{"compound": "Cs4Se2TeS3", "space_group": "Cc", "system": "ordered, space group P1, 38% unlike pairs", "method": "PET-MAD-S 1.6 (machine-learned potential)", "remark": "doubtful: a label or description may not fit the structure that was computed", "energy relative to the P1 order with 75% unlike pairs [meV/atom]": -4.158}